When F added to a regular Ge-Ge bond near the nitridated GeO₂/Ge(001) interface (z = 1.1 Å into Ge, with z = 0 at interface 2) is calculated with HSE06 hybrid DFT (remark: one site in one model; not checked against measurements), the binding energy (positive if bound) relative to interstitial F 7.0 Å into the Ge (Fermi level at the VBM of Ge) is 0.85 eV and the binding energy (positive if bound) relative to interstitial F 7.0 Å into the Ge (Fermi level at mid-gap of Ge) is 0.52 eV.